SnGe [F-43m], at 3 GPa by DFT-PBEsol -> DOS at the Fermi level 0.018 states/eV per atom
Cu2CdSnO4 [P-3m1], at 20 GPa by DFT-r2SCAN -> DOS at the Fermi level 0.253 states/eV per atom, spin polarization near the Fermi level -71.90 %, maximum spin magnetic moment on a single atom 0.166 μ_B
rhombohedral Si<sub>2</sub>CGe [R3m, no. 160] by DFT-PBEsol -> DOS at the Fermi level 0.230 states/eV per atom, average band velocity magnitude at E<sub>F</sub> 8.261 10⁵ m/s
hexagonal Ba<sub>2</sub>CuTe<sub>3</sub> [P-6, no. 174] by DFT-r2SCAN -> DOS at the Fermi level 1.361 states/eV per atom
hexagonal germanium monotelluride [P6<sub>3</sub>/mmc, no. 194] by DFT-PBEsol -> DOS at the Fermi level 0.164 states/eV per atom, average band velocity magnitude at E<sub>F</sub> 6.167 10⁵ m/s, total energy with respect to the NaCl-type structure 59.17 meV/atom
rock-salt TiN [Fm-3m], at 6 GPa by DFT (LDA) -> DOS at the Fermi level 0.385 states/eV per atom, average band velocity magnitude at E<sub>F</sub> 7.651 10⁵ m/s
hexagonal tungsten monophosphide [P-6m2, no. 187] by DFT-PBE -> DOS at the Fermi level 0.370 states/eV per atom, average band velocity magnitude at E<sub>F</sub> 6.984 10⁵ m/s
trigonal AuPd<sub>2</sub> [P-3m1, no. 164] by DFT-PBEsol -> DOS at the Fermi level 1.537 states/eV per atom, average band velocity magnitude at E<sub>F</sub> 2.836 10⁵ m/s
Ba2TiNbO6 [P4/mmm], +1% uniaxial strain along [100] by DFT-PBE -> DOS at the Fermi level 0.217 states/eV per atom, E(ε) − E(0) 0.951 meV/atom, uniaxial normal stress (compression negative) 2.393 GPa
monoclinic CoNiGeSi [P2<sub>1</sub>, no. 4], -1% biaxial strain in the (100) plane by DFT (LDA) -> DOS at the Fermi level 0.444 states/eV per atom, E(ε) − E(0) 2.175 meV/atom, ⟨σ<sub>∥</sub>⟩ (tension positive) -3.114 GPa
trigonal VSSe [P3m1, no. 156] by AM05 (remark: doubtful) -> DOS at the Fermi level 0.839 states/eV per atom, maximum spin magnetic moment on a single atom 0.000 μ_B
CdI2-type iridium ditelluride by DFT (LDA) -> DOS at the Fermi level 0.569 states/eV per atom, average band velocity magnitude at E<sub>F</sub> 6.118 10⁵ m/s